r²SCAN-D4/SMD//B3LYP-D4 predicts that the aqueous cleavage of the Si-Si bond of SiH(GeH3)2-SiH3 (a cluster model of SiGe) by HF2⁻ (3 further explicit waters, etchant at 1 mol/L, an alternative to the lowest path found, direct path with no adduct) (remark: this method missed its lab check) has a Gibbs free energy barrier at 25 °C (largest rise from the reactants or any preceding minimum) of 122.0 kJ mol⁻¹.
r²SCAN+rVV10 predicts that the etch step (*Si)2SiF2 + HF(g) + HF(g) → (*Si)SiF3 + *SiH + HF(g) (HF breaking the Si-Si back bond, with a second HF as the proton's relay; once the site has reacted with 1 HF) on H-terminated Si(111) with one H per top-layer Si atom (1.15 nm² cell) (remark: not checked against measurements) has a combined adsorption energy of the two reactant molecules before reaction (negative = exothermic) of -0.75 eV, an energy of the separated products relative to the separated reactants of -1.24 eV, a reaction energy to the adsorbed products, referenced to the separated reactants, excluding desorption of -1.49 eV and a ΔE_des of the gaseous product of 0.25 eV.